First-principles data

Compound, Space group, System, Functional, Remark, Result
Ag9Cu, P4/m, "(110) surface, 18.0 Å film", DFT-LDA, doubtful, electronic DOS in a window of about ±0.2 eV centered on the Fermi energy 0.271 states/eV per atom
Hf2Ti4In2C, "I4/mmm, #139", "(1 0 1) surface, 4.9 Å thick layer", r2SCAN+SOC, doubtful: it includes the strain energy of another functional's geometry, surface energy σ 1.7 J/m2
Mg3Ga, "R-3m, #166", "neutral gallium vacancy defect (site 2 of 2), 32 atoms per supercell", BEEF-vdW, -, electronic DOS in a window of about ±0.4 eV centered on the Fermi energy 0.378 states/eV per atom
YSO, "Cmce, #64", "neutral native oxygen interstitial, 36-atom cell, μi = μi(pure element)", SevenNet-l3i5 (machine-learned potential), -, formation enthalpy -0.7 eV
CaNiGa6, "P4/mmm, #123", "substitutional zinc impurity at the gallium site (5-fold site), 1 of 24 replaced", PBEsol+DMFT, -, largest long-lived d-shell local moment in the paramagnetic state 0.030 Bohr magnetons; largest instantaneous d-electron local moment 0.961 Bohr magnetons
LaRu2B2, Fddd, -, HSE06 hybrid DFT, -, electronic DOS in a window of about ±0.2 eV centered on the Fermi energy 0.275 states/eV per atom
ordered Zr0.2Ti0.8S2, "P-3m1, #164", "substitutional phosphorus impurity at the sulfur site (site 3 of 5), 1 of 30 replaced", r2SCAN+D3(BJ), -, lattice constant a 3.467 Å; lattice parameter c 28.25 Å; average nearest-neighbor distance at the 3-coordinate dopant site 2.444 Å; per-atom volume change ΔV/V0 -1.000 %
CaSn2Bi2, "R-3m, #166", -, SOGGA, doubtful: it includes the strain energy of another functional's geometry, formation energy from the elements -0.3 eV/atom
CoSeBr, "Pmmn, #59", "nanosheet, 1-layer-thick film", HSE06 hybrid DFT, -, net magnetization 0.0 μ_B/atom
Li2LaBiSe4, "P2/m, #10", -, HSE06 hybrid DFT, -, computed largest spacing between adjacent energy levels near the Fermi level 1.975 eV; computed energy of the lowest unoccupied state relative to the highest occupied state 1.975 eV
MoAl12, "Im-3, #204", "substitutional nickel impurity at the aluminum site, 2.08% Ni substitution", DFT (PBEsol), -, electronic DOS in a window of about ±0.4 eV centered on the Fermi energy 0.410 states/eV per atom
Sc2Ru12P7, "P-6, #174", "neutral scandium vacancy defect (15-fold site), 42 atoms per supercell", r2SCAN+SOC, -, electronic DOS in a window of about ±0.4 eV centered on the Fermi energy 0.565 states/eV per atom
Rh5Pt, P4/mmm, "(110) surface, 5.7 Å film", PET-OMAD-S (machine-learned potential), -, surface energy σ 2.5 J/m2
CoMn2S4, "C2/m, #12", -, r2SCAN meta-GGA, not the ground state; doubtful: the cell isn't fully relaxed, electronic DOS in a window of about ±0.4 eV centered on the Fermi energy 0.404 states/eV per atom; spin polarization near the Fermi level 86.49 %; largest atomic spin magnetic moment 3.798 Bohr magnetons
Mo3Cr4, "I4/mmm, #139", "(1 1 0) surface, 6.3 Å thick layer", r2SCAN meta-GGA, -, mean distance to the closest neighbouring atom 2.450 Å; height difference between the highest and lowest nuclei in the film 4.296 Å; minimum interatomic distance 2.360 Å
Pd5Ag, "C2/m, #12", -, r2SCAN meta-GGA, -, computed E_gap 0.0 eV
ZrSSe, "P6_3mc, #186", "substitutional chlorine impurity at the sulfur site, 1 of 8 replaced", r2SCAN+D3(BJ), "doubtful: the moment doesn't fit the electron count, so bands are partly filled on this k-mesh", total spin moment ms of the cell 0.761 Bohr magnetons; largest atomic spin magnetic moment 0.123 Bohr magnetons
Ag3SF2, Immm, -, DFT (PBEsol), -, formation energy from the elements -0.7 eV/atom
IrGe4, "P3_121, #152", "substitutional zinc impurity at the germanium site (site 2 of 3), 1 of 24 replaced", DFT (PBEsol), -, electronic DOS in a window of about ±0.4 eV centered on the Fermi energy 0.295 states/eV per atom
WMo3S4Te4, P-6m2, "Br substituting for S (next to 3 Mo), 1 in 16", rVV10, doubtful, total spin moment ms of the cell 0.165 Bohr magnetons; largest atomic spin magnetic moment 0.061 Bohr magnetons
Nb2CN, "Cmc2_1, #36", "substitutional boron impurity at the nitrogen site, 1 of 8 replaced", HSE03, -, electronic DOS in a window of about ±0.4 eV centered on the Fermi energy 0.501 states/eV per atom
LiBa4Bi3O12, "Im-3m, #229", -, TASK, -, electron effective mass 0.41 m_e
PtNi4CuAl4, Amm2, -, r2SCAN meta-GGA, -, formation energy from the elements -0.6 eV/atom
Cs2BaCd2Se4, "C2/m, #12", "substitutional antimony impurity at the selenium site (3-fold site), 1 of 12 replaced", GW (G0W0 from r2SCAN), -, computed largest spacing between adjacent energy levels near the Fermi level 1.282 eV; computed energy of the lowest unoccupied state relative to the highest occupied state 1.191 eV
MgLa2Y, P4mm, "Ta substituting for Y, 1 in 8", DFT (PBEsol), -, electronic DOS in a window of about ±0.4 eV centered on the Fermi energy 1.181 states/eV per atom
Li4Ba3Bi4, "C2/m, #12", "neutral native barium interstitial, 33-atom cell, μi = μi(pure element)", DFT (PBEsol), -, formation enthalpy 0.8 eV
YRhBi2, P4/nmm, "(100) surface, 11.3 Å film", BEEF-vdW, doubtful, electronic DOS in a window of about ±0.2 eV centered on the Fermi energy 0.554 states/eV per atom
VPd5Cu4, "P4/mmm, #123", "(1 0 1) surface, 11.8 Å thick layer", r2SCAN meta-GGA, -, workfunction 4.5 eV
Ti2Co4Al3, "P-3m1, #164", "substitutional tin impurity at the aluminum site (14-fold site), 1 of 12 replaced", DFT (PBEsol), -, substitution energy 1.2 eV
MgHN, Ama2, "(110) surface, 3.5 Å film", HISS, -, CBM depth below vacuum 1.9 eV
Ru3Co6Cu5, "P3m1, #156", "substitutional rhodium impurity at the cobalt site (site 5 of 6), 16.7% Rh substitution", DFT (PBEsol), doubtful, lattice constant a 2.580 Å; lattice parameter c 28.65 Å; average nearest-neighbor distance at the 12-coordinate dopant site 2.561 Å; per-atom volume change ΔV/V0 2.408 %
LuPt5P, P4/mmm, -, PET-MAD-S 1.6 (machine-learned potential), -, mean atomic volume 16 A^3/atom